Simulation summary

[rev-vdW-DF2] the reaction Ti(CH3)2Cp2* → Ti(CH2)(CH3)Cp2* + H* on Si-terminated C54-TiSi2(111) precovered with 17.6 Ti per nm², 1.82 nm² cell (remark: this method missed its lab check on clean surfaces' barriers; the program warned about an electronic state; it binds differently on the clean surface): change in transition-state energy from the clean surface, with both energies relative to the gas = -2.39 eV
[DFT (LDA)] polar o-HfO₂ with 6.25% of the cations replaced by Y and 1.56% of the O sites left vacant as compensation, +3% biaxially strained (111) film, disorder represented by a single Hf₃₀Y₂O₆₃ SQS, concerted polarization flip via Pbcm as the oxygens pass between cations from one side of their plane to the other (remark: not checked against measurements): polarization switching barrier = 182.3 meV per formula unit, energy of the switched state referenced to the as-built state, dopants staying on the same sites = -5.5 meV per formula unit, P_s along c (ΔP/2) = 72.8 μC/cm²